Computed values

1. α-Al2O3 (space group R-3c), La on Al's site next to interstitial O, charge -1, spin 1/2, about C1 symmetry, nucleus: Al with 6 O at 1.80 to 2.05 Å, 2.41 Å from the atom with the most spin: HSE06 (remark: this charge is never the stable one; the isotropic part lacks core polarization) isotropic ²⁷Al HFCC -14.6 MHz, ²⁷Al dipolar hyperfine coupling b (A<sub>∥</sub> = a<sub>iso</sub> + 2b) 0.97 MHz
2. wurtzite AlN, N self-interstitial adjacent to Si at the Al position, charge +1, spin 1/2, about Cs symmetry, nucleus: Al with 5 N at 1.85 to 2.20 Å, 2.2 Å from the atom with the most spin, mean of 2 alike: PBEsol on HSE06 geometries (remark: the isotropic part lacks core polarization) isotropic ²⁷Al HFCC 20.9 MHz, ²⁷Al dipolar hyperfine coupling b (A<sub>∥</sub> = a<sub>iso</sub> + 2b) 2.82 MHz